{"formula": "amorphous SiO2 terminated with free OH groups at 1.4 per nm²", "case": "etch step (*O)3Si(OH) + HF(g) → (*O)3SiF + H2O(g) (HF replacing OH), Si site, reactant r(Si-O) = 1.62, 1.64, 1.64, 1.66 Å, rupture of the 1.62 Å bond, A_cell = 1.45 nm²", "xc": "HSE06-D3(BJ)//r²SCAN+rVV10 with a ωB97M-V cluster correction", "remark": "not checked against measurements; one patch of a glass that a learned potential made; one site of one small amorphous model; the surface is metastable, as it has a lower form", "E_ads of the reactant (negative if bound) [eV]": -0.57}
{"formula": "Si(100)-2×1 with the dangling bond of every dimer atom saturated by one Cl", "case": "etch step (*Ge)2(*GeCl)SiCl + Cl2(g) → (*Ge)(*GeCl)SiCl2 + *GeCl (Cl2 breaking the Si-Ge back bond; Ge in place of three of the site's Si neighbours), simulation cell of 1.18 nm²", "xc": "HSE06-D3(BJ)//r²SCAN+rVV10", "remark": "not checked against measurements", "E_ads of the reactant (negative if bound) [eV]": -0.19, "reaction energy ΔEr (product relative to isolated reactants) [eV]": -1.25}
{"formula": "β-Si3N4(0001) functionalized with 6.0 NH2 and 6.0 NH per square nanometer", "case": "reaction N-Si(SiCl3)Cl2* + NH2 → N-Si(SiCl3)Cl(NH2)* + Cl (ligand's substitution by a radical; following N-H* + Si2Cl6 → N-Si(SiCl3)Cl2* + HCl; the grafted Si is bonded to one NH of the surface; SiCl3 = trichlorosilyl), in-plane supercell area of 1.50 nm²", "xc": "HSE06-D3(BJ)//r²SCAN+rVV10", "remark": "not checked against measurements; a state is metallic, and so sensitive to the k-mesh; its electronic state is in doubt; the surface has already gained unpaired spins", "E_ads before reaction (negative = bound) [eV]": -0.74}
{"formula": "2×1-reconstructed Ge(001), otherwise H-terminated", "case": "reaction PH2C(CH3)3(g) → PH2* + C(CH3)3* (dissociative adsorption) at the two atoms of one dimer (bare Ge and bare Ge), A = 2.56 nm² per surface cell", "xc": "rev-vdW-DF2//r²SCAN+rVV10", "remark": "not checked against measurements", "reactant adsorption energy (negative if bound) [eV]": -1.30, "ΔE_rxn from the separated reactants to the product [eV]": -1.65}
{"formula": "hydroxylated α-Al2O3(0001) surface bearing 15.3 bridging OH per nm²", "case": "reaction O-H* + GeBr4 → O-GeBr3* + HBr (first ligand exchange), in-plane supercell area of 1.37 nm²", "xc": "rev-vdW-DF2//r²SCAN+rVV10", "remark": "not checked against measurements", "E_ads before reaction (negative = bound) [eV]": -0.52, "reaction energy with reactants and products at infinite separation [eV]": 0.36, "ΔE_rxn (separated reactants → separated products, best site found) [eV]": 0.00}